a (010)-oriented marcasite-type OsP2 surface [Pnnm, No. 58] (17.7 Å film) was studied in DFT (LDA), where its CBM depth below vacuum equals 5.07 eV.

Within PW91, a (001)-oriented rock salt NSc surface [Fm-3m, No. 225] (6.8 Å film) is found to have a CBM depth below vacuum of 3.09 eV.

Within DFT (LDA), a (0001)-oriented ordered Si0.5Sn0.5 surface [R-3m, No. 166] (13.7 Å film, hydrogen-capped) is found to have a CBM depth below vacuum of 4.13 eV.

Within DFT-PBEsol, a (11-20)-oriented CSSiZn surface [R3m, No. 160] (6.6 Å film) is found to have a CBM depth below vacuum of 3.90 eV.